Calculations on Zr2PdSb3 (space group P-4m2, #115) (r2SCAN-relaxed structure) with LAK + Boltzmann transport with a constant mean free path (remark: not checked against measurements) yield an orbital MR (B ⊥ I, Bλ = 100 T nm, three-axis average) of 3.3 %, an orbital MR (B ⊥ I, Bλ = 1000 T nm, three-axis average) of 86 %, a longitudinal orbital MR (three-axis average, field × mean free path = 100 T nm) of 1.4 % and a longitudinal orbital MR (three-axis average, field × mean free path = 1000 T nm) of 12 %.
Calculations on an O atom (bonded to 4 In at 2.06 to 2.29 Å) in amorphous InGaZnO_x (In/Ga/Zn molar ratio 5/1/6) (defect-free, melt-quenched sample 1) with HSE06 on r2SCAN geometries (remark: such values missed their lab check; a learned potential made the glass) yield a ¹⁷O quadrupole coupling C_Q (eQV_zz/h) of 2.91 MHz.